Calculated properties

With a mean-field microkinetic model on rev-vdW-DF2 (worse than guessing on published processes), we obtain for Cp2Ru + N2H4 thermal ALD of Ru on an Ru(10-11) substrate (doses: 10 Pa for 2 s then 100 Pa for 10 s, with 5 s purges) (remark: this model missed its lab check; the model has no sink for the precursor's carbon, so any that stays limits growth; self-limited growth) a net Ru deposition per ALD cycle at 400 °C of 1.4 atoms/nm².